{"compound": "PbTm2S4", "space_group": "Pnma", "method": "DFT-r2SCAN", "remark": "4f moments left out", "net moment [μB/atom]": 0.00}